* atomic Cl adsorbed on W(110), with half a layer of O in threefold hollows (2×1), coverage 0.88 per nm²: RPBE shortest adsorbate–surface Cl–W distance 2.50 angstrom